Formula & Symmetry & Case & experimental value & Theory & Remark & Result \\
\hline
monoclinic hafnium(IV) oxide & - & zirconium incorporated on the hafnium sublattice next to nitrogen incorporated on the oxygen sublattice, charge 0, spin 1/2, on the O site with 3 Hf at a mean 2.08 Å, about C1 symmetry, nucleus: Hf with 6 O at 2.06 to 2.26 Å and 1 N at 2.11 Å, 2.11 Å from the atom with the most spin & - & r²SCAN on HSE06 geometries & this charge is never the stable one; the isotropic part lacks core polarization & isotropic hyperfine coupling constant of ¹⁷⁷Hf -25.4 MHz; axial part (A∥ − A_iso)/2 of the ¹⁷⁷Hf hyperfine tensor 1.55 MHz \\
TiN & Fm-3m & (223) surface, unreconstructed, vicinal to Ti-ended (111), lowest-energy edge termination in PBEsol at midway chemical potentials, whose least coordinated atom is N with 3 neighbours, with 1.3 more N atoms per period than the crystal and its terraces would have & TiN (Fm-3m): work function 4.7 eV & r²SCAN+rVV10 on rescaled PBEsol geometries & not checked against measurements; run without spin, though a magnetic state lies lower & vacuum work function 4.5 eV \\